DFT results

DFT-HSE06 run on alpha-aluminum(III) oxide, defect pair of a lanthanum substitutional on aluminum and an oxygen interstitial, lowest formation energy configuration for each q (remark: not checked against measurements) finished: lowest eigenvalue of the elastic dipole tensor in charge state -2, with the Fermi level at the VBM (positive for lattice expansion) = 21.1 eV, middle eigenvalue of the elastic dipole tensor, charge state -2, EF at the valence band maximum (positive for lattice expansion) = 57.7 eV, largest elastic dipole eigenvalue at charge -2, Fermi energy at the valence-band maximum (positive if the lattice expands) = 62.4 eV
DFT-r2SCAN run on 4H-SiC (P63mc), C on Si's site next to Si on C's site, in its lowest form at each charge (remark: not checked against measurements) finished: lowest eigenvalue of the elastic dipole tensor in charge state +1, with the Fermi level at the VBM (positive for lattice expansion) = 0.2 eV, middle eigenvalue of the elastic dipole tensor, charge state +1, EF at the valence band maximum (positive for lattice expansion) = 6.3 eV, largest elastic dipole eigenvalue at charge +1, Fermi energy at the valence-band maximum (positive if the lattice expands) = 10.9 eV
DFT-r2SCAN run on elemental silicon-I, defect pair of a substitutional platinum impurity and interstitial oxygen, lowest formation energy configuration for each q finished: lowest eigenvalue of the elastic dipole tensor in charge state -1, with the Fermi level at the VBM (positive for lattice expansion) = -2.9 eV, middle eigenvalue of the elastic dipole tensor, charge state -1, EF at the valence band maximum (positive for lattice expansion) = 2.0 eV, largest elastic dipole eigenvalue at charge -1, Fermi energy at the valence-band maximum (positive if the lattice expands) = 19.3 eV
DD-r2SCAN run on monoclinic gallium sesquioxide, defect pair of a beryllium substitutional on gallium and a tin substitutional on gallium, lowest formation energy configuration for each q (remark: the supercell may bias an open shell's anisotropy; not checked against measurements) finished: lowest eigenvalue of the elastic dipole tensor in charge state +1, with the Fermi level at the VBM (positive for lattice expansion) = -1.6 eV, middle eigenvalue of the elastic dipole tensor, charge state +1, EF at the valence band maximum (positive for lattice expansion) = -1.2 eV, largest elastic dipole eigenvalue at charge +1, Fermi energy at the valence-band maximum (positive if the lattice expands) = 3.8 eV
DFT-r2SCAN run on wurtzite aluminium nitride (P6₃mc), defect pair of a calcium substitutional on aluminum and a nitrogen vacancy, lowest formation energy configuration for each q (remark: not checked against measurements) finished: algebraically smallest eigenvalue of Pij, the elastic dipole tensor, in the 0 charge state (positive if the crystal expands) = 7.8 eV, intermediate eigenvalue of the elastic dipole tensor in charge state 0 (positive for lattice expansion) = 11.1 eV, largest eigenvalue of the defect force-dipole tensor at charge 0 (positive when the defect expands the lattice) = 16.3 eV
DFT-HSE06 run on wurtzite gallium mononitride, defect pair of a manganese substitutional on gallium and a sulfur substitutional on nitrogen, lowest formation energy configuration for each q (remark: not checked against measurements) finished: algebraically smallest eigenvalue of Pij, the elastic dipole tensor, in the 0 charge state (positive if the crystal expands) = 17.4 eV, intermediate eigenvalue of the elastic dipole tensor in charge state 0 (positive for lattice expansion) = 20.0 eV, largest eigenvalue of the defect force-dipole tensor at charge 0 (positive when the defect expands the lattice) = 20.4 eV
DFT-HSE06 run on monoclinic HfO2 (P21/c), Mg on Hf's site next to S on O's site, in its lowest form at each charge (remark: not checked against measurements) finished: algebraically smallest eigenvalue of Pij, the elastic dipole tensor, in the 0 charge state (positive if the crystal expands) = 1.5 eV, intermediate eigenvalue of the elastic dipole tensor in charge state 0 (positive for lattice expansion) = 6.6 eV, largest eigenvalue of the defect force-dipole tensor at charge 0 (positive when the defect expands the lattice) = 18.7 eV